Simulation summary

## Nb2Se5 [C2/m], on the lattice of Nb2S5
PBEsol results
average nearest-neighbor distance: 2.391 Å
d_avg (Se site to first-shell neighbours): 2.476 Å

## orthorhombic ordered Hg0.4Zn0.6S0.8Se0.2 [#44], +4.5% shear deformation between [100] and [010]
PBEsol results
average nearest-neighbor distance: 2.388 Å
shortest S–neighbor distance in the first coordination shell: 2.338 Å
longest S–X distance (X = first-shell neighbor): 2.538 Å

## orthorhombic SbNbSe4 [#65], lattice fixed to that of SbNbS4
PBEsol results
average nearest-neighbor distance: 2.482 Å
average distance from the Se site to its 3 nearest neighbors: 2.541 Å

## orthorhombic GaAl2B2As5 [#44], uniaxial [100] strain of -3%, laterally clamped
r2SCAN results
average nearest-neighbor distance: 2.258 Å
shortest As–neighbor distance in the first coordination shell: 2.136 Å
longest As–X distance (X = first-shell neighbor): 2.390 Å